Task: estimate the SCAN result for In3AlGa2P3Sb3 (space group P31c) (remark: doubtful: it includes the strain energy of another functional's geometry).
Answer: ΔE relative to the P31m ordered structure (67% unlike pairs) 0.122 meV/atom

Task: estimate the PBEsol result for Ta₄Al₂CN (space group P312, no. 149).
Answer: volume 14 A^3/atom

Q: What does LDA give for Sc3Fe2Cu (space group P4/mmm)?
A: The density of electronic states g(E) within roughly 0.2 eV on either side of the Fermi level is 0.885 states/eV per atom.

Task: estimate the HSE06 result for AuNa₂AsS₄ (space group Pmn2₁, no. 31).
Answer: calculated energy gap 2.0 eV

Q: What does PET-OMat-S (machine-learned potential) give for NbFe₄Co (space group F4̄3m, no. 216)?
A: The Hill shear modulus is 82.10 GPa, the isotropic Young's modulus in the Voigt–Reuss–Hill (VRH) scheme is 213.6 GPa, the second-order elastic constant C11 is 263.3 GPa, the second-order elastic constant C12 is 136.1 GPa, the second-order elastic constant C44 is 97.40 GPa and the polycrystalline Poisson's ratio ν (Hill average) is 0.301.

Q: What does BEEF-vdW give for NpAsTe (space group P4/nmm, no. 129) (+3% uniaxial strain along [001])?
A: The density of electronic states g(E) within roughly 0.2 eV on either side of the Fermi level is 1.770 states/eV per atom, the spin polarization P close to the Fermi level is 90.07 %, the largest local spin magnetic moment μ_spin is 3.737 μB, the strain energy per atom is 3.741 meV/atom and the uniaxial stress σ (positive in tension) is 1.438 GPa.

Q: What does N12 give for VCuCd₂ (space group P4/mmm, no. 123) (remark: not the ground state)?
A: The net spin moment is 0.5 μB per atom.

Q: What does PBEsol give for Sc₃CuGa₃Ge₂ (space group P6̄2m, no. 189)?
A: The volume is 17 A^3/atom.